First-principles data

At the r2SCAN level, RuSc2PdTe2 [P-4m2, #115] shows a mh* along the heaviest direction of 0.36 m_e, a separation ΔE between the top valence band and the next lower band at the hole band edge of 0.00 eV, a smallest vertical gap to the next band up among states near the conduction band edge of 0.21 eV, a smallest energy separation to the next band among states near the valence band maximum of 0.00 eV, a mean m* of the heavier charge carrier (r²SCAN) of 0.61 m_e and a contrast in directionality between electrons and holes from r²SCAN of 4.9.